{"formula": "VTiNbO6", "sg": "Cm", "xc": "GGA-PBE", "volume per atom [A^3/atom]": 12}
{"formula": "In2AlSbAs2", "sg": "P3m1", "case": "+1.6% biaxial strain in the (0001) plane", "xc": "GGA-PBEsol", "volume per atom [A^3/atom]": 29}